First-principles data

| compound | symmetry | case | method | remark | result |
|---|---|---|---|---|---|
| tetragonal Hf₄CN | I4₁md | B_N center, 1-in-6 replacement | r2SCAN | - | mean density of states in a window of roughly ±0.4 eV centred on EF 0.455 states/eV per atom |
| trigonal YAuSi | P31m | neutral V_Y center, 27-atom host supercell | PBEsol | - | mean density of states in a window of roughly ±0.4 eV centred on EF 0.373 states/eV per atom |
| A15 Nb₃Ge | - | Au_Nb center, 1-in-24 replacement | r2SCAN+rVV10 | - | mean density of states in a window of roughly ±0.4 eV centred on EF 0.814 states/eV per atom |
| tetragonal MnFe₃N₄ | I4̄2m | neutral Bᵢ center, 32-atom host supercell | r2SCAN | - | mean density of states in a window of roughly ±0.4 eV centred on EF 0.563 states/eV per atom |
| Ti3Ni2Au3 | P-62m | Sc substituting for Ti, 1 in 9 | HSE06 | doubtful: the average over energy may be far from the value at the Fermi level itself, and can even change the other way | mean density of states in a window of roughly ±0.4 eV centred on EF 0.499 states/eV per atom |
| trigonal Pt₂Al₃ | P3̄m1 | W_Pt center, 1-in-18 replacement | WC | - | mean density of states in a window of roughly ±0.4 eV centred on EF 0.297 states/eV per atom |
| cubic RhCu₇ | Fm3̄m | - | SOGGA | - | mean density of states in a window of roughly ±0.4 eV centred on EF 0.496 states/eV per atom |
| CrPtPdNi | F222 | neutral Ni-on-Pt antisite, 32-atom cell | r2SCAN | doubtful | mean density of states in a window of roughly ±0.4 eV centred on EF 0.955 states/eV per atom; total spin magnetic moment of the cell 0.001 Bohr magnetons; maximum spin magnetic moment on a single atom 3.140 Bohr magnetons |
| cubic Mo₃Co | Pm3̄n | Ni_Co center, 1-in-8 replacement | PBEsol | - | mean density of states in a window of roughly ±0.4 eV centred on EF 1.136 states/eV per atom; spin polarization ratio near the Fermi energy -13.71 %; total spin magnetic moment of the cell 8.43 Bohr magnetons; maximum spin magnetic moment on a single atom 0.905 Bohr magnetons |
| Ta13W3 | Amm2 | neutral Ta vacancy (site 2 of 7), 32-atom cell | HSE06 | - | mean density of states in a window of roughly ±0.4 eV centred on EF 0.882 states/eV per atom |
| hexagonal Mg₃Pd | P6₃cm | neutral Mg_Pd center, 24-atom host supercell | HSE03 | - | mean density of states in a window of roughly ±0.4 eV centred on EF 0.361 states/eV per atom |
| tetragonal BaAuAl₂Ge | I4mm | - | r2SCAN | - | mean density of states in a window of roughly ±0.4 eV centred on EF 0.296 states/eV per atom |
| tetragonal Pd₂ZnIn | P4/mmm | neutral V_In center, 32-atom host supercell | r2SCAN | - | mean density of states in a window of roughly ±0.4 eV centred on EF 0.379 states/eV per atom |
| hexagonal Cu₃Sn | P6₃/mmc | Ca_Sn center, 1-in-6 replacement | PBEsol | - | mean density of states in a window of roughly ±0.4 eV centred on EF 0.293 states/eV per atom |
| orthorhombic Zr₃N₂ | Immm | - | HSE12s | - | mean density of states in a window of roughly ±0.4 eV centred on EF 0.335 states/eV per atom |
| tetragonal Sc₄Rh₃Cu | P4/mmm | neutral V_Cu center, 32-atom host supercell | HSE06 | - | mean density of states in a window of roughly ±0.4 eV centred on EF 0.377 states/eV per atom |